DFT results

1. sodium lithium silver iodide NaLi2AgI4 (Ama2): PET-MAD-S 1.6+D3(BJ) (machine-learned potential) B0 18 GPa
2. intermetallic Pt4Ni3Sn (I4/mmm), non-spin-polarized: optPBE-vdW (remark: doubtful: it includes the strain energy of another functional's geometry) relative energy E_rel (FM-initialized state taken as zero) 20.36 meV per Ni atom
3. uranium cobalt carbide U2CoC2 (I4/mmm): r²SCAN lowest zone-center optical phonon frequency (negative if imaginary) 85.82 cm^-1
4. Nb2Ni2GeSi (Pmc21): r²SCAN heat of formation -0.6 eV per atom
5. palladium cadmium antimonide Pd5CdSb (P4/mmm): PBEsol cell volume per atom 17 Å³/atom
6. intermetallic Ag12In3Bi (Im-3m): r²SCAN near-Fermi-level density of states (DOS, window half-width ≈ 0.4 eV) 0.296 states/eV per atom
7. ordered PbTe0.5S0.5 (P4/mmm): PBEsol cell volume per atom 30 Å³/atom
8. ZrTiSe2Te2 (P3m1), at 4.5 GPa: rev-vdW-DF2 near-Fermi-level density of states (DOS, window half-width ≈ 0.2 eV) 0.387 states/eV per atom